Compound, Symmetry, Method, Remark, Result
Ge2BiSb3Se8, Cm, SevenNet-0 (machine-learned potential), doubtful: it includes the strain energy of another functional's geometry, enthalpy of formation -0.05 eV atom⁻¹
monoclinic GeZrO4, Pc, PBE+U, doubtful, hole eff. mass (directional harmonic avg.) 3.323 m_e